DFT results

Calculations on adsorbed CH3NCH on Ir(111) with rev-vdW-DF2 yield a shortest bond from adsorbate C to surface Ir of 1.99 Å, a shortest bond from adsorbate N to surface Ir of 2.05 Å, a C-H bond length within the adsorbate of 1.10 Å and a longest C-N bond length within the adsorbate of 1.45 Å.